compound; space group; system; theory; remark; result
Rb₂MnSnS₄; I4̄2m; -; TASK; -; maximum site-projected spin moment 4.531 μB
GdVO₄; P4/nbm; uniaxial strain ε = -2% along [110]; DFT-HSE06; -; "maximum site-projected spin moment 6.955 μB; E(ε) − E(0) 2.265 meV atom⁻¹; uniaxial normal stress (compression negative) -3.020 GPa"
Mn₂VO₄; C2/m; -; DFT-HSE06; not the ground state; maximum site-projected spin moment 4.191 μB
Ba₂SnMnO₆; Fm3̄m; -; r²SCAN+rVV10; not the ground state; maximum site-projected spin moment 2.624 μB
CuCl₃; C2/m; -; EV93; -; maximum site-projected spin moment 0.728 μB
MoCl₃; R3̄c; -; DFT-HSE06; "not the ground state; doubtful: two programs disagree under PBEsol"; maximum site-projected spin moment 2.343 μB
Mn₅SSe₃Te; R3m; -; DFT-HSE06; not the ground state; maximum site-projected spin moment 4.622 μB
NaLi2MoF6; R-3; +3% uniaxial strain along [0001], other dimensions held; LC-ωPBE; -; "maximum site-projected spin moment 2.046 μB; E(ε) − E(0) 3.579 meV atom⁻¹; uniaxial normal stress (compression negative) 3.030 GPa"
GdCuO₂; P6₃/mmc; P = 4.5 GPa; DD-r²SCANH; -; maximum site-projected spin moment 6.937 μB
O; P4₂/mnm; P = 1.5 GPa; r²SCAN+D3(BJ); -; maximum site-projected spin moment 0.658 μB
NaTbO2; I41/amd; -; DFT-PBEsol; -; maximum site-projected spin moment 5.816 μB
PrHI₂; P6₃/mmc; -; HSE06+D3(BJ); -; maximum site-projected spin moment 1.979 μB
CdI2-type VI₂; -; uniaxial strain ε = -3% along [11̄00]; HSE06+D3; -; "maximum site-projected spin moment 2.697 μB; E(ε) − E(0) 4.967 meV atom⁻¹; uniaxial normal stress (compression negative) -1.559 GPa"
Gd₂Si₂O₇; C2/m; P = 20 GPa; PBEsol+U; -; maximum site-projected spin moment 6.843 μB
Tl₂MnCl₅Br; I4mm; -; r²SCAN0; -; maximum site-projected spin moment 3.380 μB
CsOsF₆; R3̄; uniaxial strain ∥ [11̄00]: +3%, transverse dimensions constant; r²SCAN0; -; maximum site-projected spin moment 2.396 μB